DFT results

At the HSEsol level, Sr2Te3Se (P1) (remark: doubtful: it includes the strain energy of another functional's geometry) shows a formation energy referenced to the C2/c phases of SrSe2 and SrTe2 of 32.70 meV atom⁻¹.